Simulation summary

WMoSe3S (P3m1) by r2SCAN+rVV10 -> gap slope with pressure -16.5 meV/GPa, computed gap slope with log volume 0.65 eV, computed least direct gap slope with log volume -1.59 eV, hydrostatic bulk modulus 39.5 GPa